With r2SCAN ΔSCF on r2SCAN+rVV10 geometries, we obtain for a surface Ge atom (bonded to 4 Ge, and to Al of the adsorbate; 1.8 Å below the adsorbate-free surface's top heavy atom) beside the adsorbed product of the step AlMe2(OiPr) → AlMe(OiPr)* + Me* on bare Ge(100), with buckled dimers (p(2×2)) (coverage 0.78 per nm²) (remark: its lab check passed, but had no case like this; a 3p hole stands in for the 3d one; the product may have lower forms) a core-level Ge 3d5/2 binding energy (from the vacuum level of the adsorbate-free surface, calibrated to one measured line) of 33.73 eV, a core-level Ge 3d5/2 binding-energy shift (relative to the substrate's own line) of -0.07 eV, an initial-state part of the Ge 3d5/2 shift (relative to the substrate's own line) of -0.08 eV and a final-state (screening) part of the Ge 3d5/2 shift (relative to the substrate's own line) of 0.01 eV.